When Fe on the Al site in YAG (YAG) (on the 24d site with 4 O neighbours at a mean 1.77 Å) is calculated with r2SCAN with HSE06 band edges (remark: this method missed its lab check on levels), the zero phonon line (hole capture at charge -1) is 4.46 eV, the relaxation energy (hole capture at charge -1) is 1.06 eV, the mean phonon energy (hole capture at charge -1) is 75 meV, the lower bound on the Huang Rhys factor (hole capture at charge -1) is 14.0, the classical barrier to nonradiative capture (hole capture at charge -1) is 2.74 eV and the emission width at 300 K (hole capture at charge -1) is 0.70 eV.

We ran HSE on O on N's site with added H near the interface of Si3N4 on the polar faces of GaN (1.4 Å into the GaN from interface 1, the Ga face, (0001), of GaN against Si3N4) (remark: one site in one model; includes a wider rearrangement of the stack; not checked against measurements) and found that its binding energy (positive if bound) relative to a free H atom (charge +1 before and after) is -0.13 eV.